Calculated properties

Q: What does DFT (r2SCAN) give for wurtzite AlN with 16.7% B on the cation sublattice (zero stress, single Al<sub>40</sub>B<sub>8</sub>N<sub>48</sub> SQS, monodomain state) (remark: not checked against measurements)?
A: The e33 is 1.11 C/m², the e31 is -0.43 C/m², the e15 is -0.11 C/m² and the clamped-film piezoelectric coefficient e<sub>31</sub>,f is -0.75 C/m².